Simulation summary

| compound | case | method | Wiberg bond order (WBO) of the yttrium–oxygen bond to the leaving group | Wiberg index of the developing Y···F bond |
|---|---|---|---|---|
| first transition state for Y-O bond cleavage by F⁻ in the Y2O3 cluster model Y(OH)2(H2O)-OY(OH)2(H2O) in water | 3 further explicit waters, etchant at 1 mol/L, a path on which the metal first binds the new group; at this point: Y-F forms | ωB97M-V/SMD//B3LYP-D4 | 0.49 | 0.10 |